Simulation summary

| compound | symmetry | theory | remark | calculated band gap on the k-point mesh, which may exceed the true gap (0 if below 0.1 eV) [eV] |
|---|---|---|---|---|
| monoclinic Fe2SO4 | P2_1/c | DFT-r2SCAN | - | 0.71 |
| trigonal Cs2Bi2Fe2O7 | P-3m1 | PBE+U | - | 3.09 |
| rhombohedral ErFe6Co6B6 | R-3m | DFT-PBE | 4f levels left out | 0.00 |
| orthorhombic Ta2Fe2O6F | Imma | PBE+U | - | 0.00 |
| monoclinic Zn2CrP2O9 | C2 | PBE+U | - | 0.92 |
| monoclinic CaCrSiO5 | C2/c | DFT-r2SCAN | - | 0.00 |
| monoclinic NaMnOF3 | P2_1 | DFT-r2SCAN | - | 1.09 |
| Pb2RuMnO6 | I4/m | PBE+U | - | 0.00 |
| tetragonal HoNiB4 | I4/mmm | DFT-PBE | 4f levels left out | 0.00 |
| hexagonal Rb3Fe2F9 | P6_3/mmc | PBE+U | - | 3.99 |
| monoclinic NiAl3O6 | Pc | DFT-r2SCAN | - | 0.00 |
| monoclinic SrCrGeO5 | C2/c | PBE+U | - | 0.17 |
| tetragonal Na2Mn2O3 | P4_32_12 | DFT-r2SCAN | - | 0.95 |
| orthorhombic Pb5Ti3Mn2O15 | Pmm2 | PBE+U | - | 0.00 |
| hexagonal CaNi2Zn3 | P6/mmm | DFT-PBE | - | 0.00 |
| BaSmMn4O7 | P1 | DFT-r2SCAN | 4f levels left out | 0.00 |